Computed values

| Compound | Case | Method | Remark | Thermodynamically stable charge state for all Fermi levels in the gap of amorphous InGaZn₄O₇ [e] |
|---|---|---|---|---|
| interstitial Zn near the a-Al₂O₃/a-InGaZn₄O₇ interface | 1.9 Å into the amorphous InGaZn4O7 from interface 1, bonded to 4 O at charge +2 | r2SCAN | one site in one model; shallow levels aren't counted; includes a wider rearrangement of the stack; the defect moves or rebonds away from this site | 2 |
| Hf on Zn's site near the interface of amorphous HfO2 on amorphous InGaZn4O7 | 0.2 Å into the amorphous HfO2 from interface 1, at a site bonded to 4 O | r2SCAN | one site in one model; shallow levels aren't counted | 2 |